First-principles data

perovskite-type KTaO3, (001) film at -3% biaxial strain, space group I4cm by LDA (remark: not checked against measurements; functionals give different space groups) -> strain energy with respect to the stress-free structure 180.1 meV per formula unit, average in-plane stress (tensile positive) -13.9 GPa